DFT results

compound  space group  functional  remark  excess enthalpy over a mechanical mixture of Cm Cd3Hg2S2Te3 and Cm Mg3Hg2S2Te3 [meV atom⁻¹]
MgCd2Hg2S2Te3  Cm  r2SCAN  doubtful: it includes the strain energy of another functional's geometry  -22.64